Simulation summary

* low quartz (SiO₂), sulfur-hydrogen pair (S_O–Hᵢ), charge 0, spin 1/2, about C1 symmetry, nucleus: S with 2 Si at 2.08 to 2.09 Å and 1 H at 2.21 Å, part of the defect, 2.21 Å from the atom with the most spin: DFT-HSE06 (remark: this charge is never the stable one; the sign means little, as η is near 1) C_Q(³³S) -16.7 MHz, nuclear quadrupole coupling asymmetry η 0.99
* rearranged form of amorphous HfO2 with F, then modified (added HF: 0.8 per nm²), recoil ejection of H from the surface, kick along the outward normal to the H atom, which has 1 H-O bond to the surface and lies 2.64 Å below the highest atom, 1.19 nm² cell at 0 K, one trajectory after a recoil of 7.959 eV: r2SCAN molecular dynamics (remark: a learned potential made the glass) normal kinetic energy of the H atom at 16.8 fs 0.52 eV, normal kinetic energy of the H atom at 23.24 fs 0.27 eV, normal kinetic energy of the H atom at 29.98 fs 0.25 eV